crystal; functional; remark; result
polar orthorhombic hafnia-structured HfO2 (100) covered by Pb (001); r2SCAN+rVV10; this method failed a lab check: a work of adhesion's change between two substrates; "separation work 0.38 J/m2; W_adh (upper limit 2 × metal surface energy) 0.38 J/m2; Young contact angle θ_Y 101 degrees"
cubic Ge (100) deposited on half-Heusler HoNiSb (100); r2SCAN+rVV10; -; "ideal work of separation (W_sep) 1.82 J/m2; shortest interatomic distance across the interface 2.22 Å; interface dipole 0.73 eV"
NbTl/a-Al2O3; r2SCAN with HSE06 band edges; "a learned potential made the glass; doubtful"; p-SBH 4.078 eV
L12 NbIr3 (110) deposited on tetragonal AlInP2 (100) [zincblende (110)]; r2SCAN+rVV10; -; "shortest interatomic distance across the interface 2.18 Å; interface dipole -0.25 eV"